DFT results

- perovskite-phase CaTiO₃ with Ba occupying 4 of the Ca sites and Zr occupying 4 of the Ti sites in 8 formula units, one quasirandom arrangement, vanishing stress tensor, sp. gr. P1: DFT (PBEsol) (remark: not checked against measurements) highest zone-center optical phonon (40-atom cell, no LO-TO splitting) 795 cm-1
- perovskite-phase BaTiO₃ with Ca occupying 4 of the Ba sites and Zr occupying 4 of the Ti sites in 8 formula units, one quasirandom arrangement, vanishing stress tensor, sp. gr. P1: DFT (PBEsol) (remark: not checked against measurements) highest zone-center optical phonon (40-atom cell, no LO-TO splitting) 795 cm-1